Simulation summary

In2Ga2AlP5 (C222) was studied in HSE06 (remark: doubtful: it includes the strain energy of another functional's geometry), where its energy relative to the Imm2 order equals 0.310 meV/atom. GaAl2Sb3 (#8) (Cm configuration) was studied in LDA (remark: doubtful: it includes the strain energy of another functional's geometry), where its energy relative to the Imm2 order equals -0.283 meV/atom. Within r2SCAN, ScInAlN3 (C2/m) (remark: doubtful: it includes the strain energy of another functional's geometry) is found to have an energy relative to the Imm2 order of -8.476 meV/atom. Within PBEsol, Ga3PAs2 (#8) is found to have an energy relative to the Imm2 order of 2.093 meV/atom. MgZn2O3 (Cc) was studied in PBEsol, where its energy relative to the Imm2 order equals -0.036 meV/atom. Within GFN1-xTB (tight binding), Al2GaP3 (Cm) is found to have an energy relative to the Imm2 order of 1.885 meV/atom. Al3P2As (#9) was studied in r2SCAN+rVV10 (remark: doubtful: it includes the strain energy of another functional's geometry), where its energy relative to the Imm2 order equals -0.361 meV/atom. Ga2AlP3 (#9) was studied in revTPSS (remark: doubtful: it includes the strain energy of another functional's geometry), where its energy relative to the Imm2 order equals -0.034 meV/atom. In2Ga2AlN5 (#21) was studied in PBE, where its energy relative to the Imm2 order equals -0.248 meV/atom. In2GaP3 (Cm) (P1 order) was studied in LDA, where its energy relative to the Imm2 order equals 8.165 meV/atom. Within PBE, B3As2Sb (#9) is found to have an energy relative to the Imm2 order of -2.389 meV/atom. Pb3S2Se (#63) was studied in PBEsol (remark: doubtful: it includes the strain energy of another functional's geometry), where its energy relative to the Imm2 order equals -1.728 meV/atom. BaSrZr2O6 (#123) (P4/mmm ordered phase, 67% dissimilar pairs) was studied in PBE (remark: doubtful: the cells may differ in a second way, such as a distortion that only some of them made, so their differences needn't come from the stated change), where its energy relative to the Imm2 order equals 11.97 meV/atom. InGaAlP3 (#21) was studied in PBE0 (remark: doubtful: it includes the strain energy of another functional's geometry), where its energy relative to the Imm2 order equals 0.537 meV/atom. Within MACE-MPA-0 (machine-learned potential), Ga2AlN3 (#8) is found to have an energy relative to the Imm2 order of 2.177 meV/atom. In2AlAs3 (#8) (Cm configuration) was studied in PBE, where its energy relative to the Imm2 order equals 7.328 meV/atom.